{"compound": "GeBi2Te4", "system": "phosphorus substitutional on tellurium (P_{Te}) (next to 3 Bi) in a sheet, 1 in every 16 substituted", "method": "DFT (r2SCAN)", "remark": "doubtful: it includes the strain energy of another functional's geometry", "substitution energy [eV]": 1.1}